- Li5YO4 (C2/m): r2SCAN average distance from the Y site to its 4 nearest neighbors 2.171 Å
- HgOSeY (C2): PBEsol average distance from the Y site to its 4 nearest neighbors 2.218 Å